First-principles data

Task: estimate the r²SCAN result for Co replacing Rh at the peak of the γ-surface path for a 1/6[11-2] displacement on (111) in elemental rhodium (Rh) [Fm-3m].
Answer: μ(Co) at the nearest site to the fault plane 2.18 Bohr magnetons and magnetic moment of the cobalt atom at a site remote from the fault plane 2.14 Bohr magnetons

Task: estimate the vdW-DF2 result for Ti(OiPr)4 adsorbed on bare TiN(100) (associative (non-dissociative) adsorption at 0.56 nm⁻²).
Answer: length of the shortest adsorbate-to-surface Ti-N bond 1.94 Å

Q: What does LAK + Landauer transport give for N at the asymmetric 31° grain boundary (-5 -3 4)/(-3 2 1) in θ-CuAl2 (lowest arrangement found, 3.63 solute atoms per nm²) (remark: the same calculation in r2SCAN missed its lab check on pure metals' clean boundaries; the solute changed the boundary's structure)?
A: The solute-induced increase in specific grain boundary resistance is 0.278 fΩ m², the RA product is 1.31 fΩ m², the 1 − T̄ for electrons incident from the (-5 -3 4) grain (T̄ = mean transmission probability) is 55.6 %, the 1 − T̄ for electrons incident from the (-3 2 1) grain (T̄ = mean transmission probability) is 54.3 % and the Landauer conductance per unit area is 0.4186 ×10¹⁵ S/m².

Task: estimate the r²SCAN result for 211 MAX phase AlTa2C (remark: not checked against measurements).
Answer: total Fermi surface area, summed over both spins 22.1 Å⁻², average carrier speed at the Fermi level 7.09 ×10⁵ m/s and density of states at the Fermi level 0.313 states/(eV atom)